First-principles data

(1 1 0) Cu2Se4SnTl2 surface (Fmm2, orthorhombic), film thickness 8.0 Å by SOGGA (remark: doubtful: it includes the strain energy of another functional's geometry) -> surface energy σ 0.20 J/m^2
(10-10) SrZn2 surface (P63/mmc, hexagonal), film thickness 10.0 Å by SOGGA (remark: doubtful: it includes the strain energy of another functional's geometry) -> surface energy σ 0.66 J/m^2
(1 0 0) Cl5Cs2Tl surface (I4mm, tetragonal), film thickness 7.7 Å by DFT-LDA (remark: doubtful: it includes the strain energy of another functional's geometry) -> surface energy σ 0.16 J/m^2
Sr2Zr2Sb2OF2 (I4/mmm), (100) surface, 8.6 Å film by BLYP (remark: doubtful: it includes the strain energy of another functional's geometry) -> surface energy σ 0.84 J/m^2
(1 1 0) Co3Ni2Pt surface (C2/m, monoclinic), film thickness 9.7 Å by PET-OMat-S (machine-learned potential) -> surface energy σ 2.34 J/m^2
Sc2RuNi (P4/mmm), (110) surface, 13.5 Å film by DFT (r2SCAN) -> surface energy σ 1.91 J/m^2
(0 0 1) Pd4Pt5 surface (Immm, orthorhombic), film thickness 5.8 Å by PET-MAD-S 1.6 (machine-learned potential) -> surface energy σ 1.96 J/m^2
(1 0 0) CoRhTaZn surface (I-4m2, tetragonal), film thickness 6.0 Å by HSE12+SOC (remark: doubtful: it includes the strain energy of another functional's geometry) -> surface energy σ 2.73 J/m^2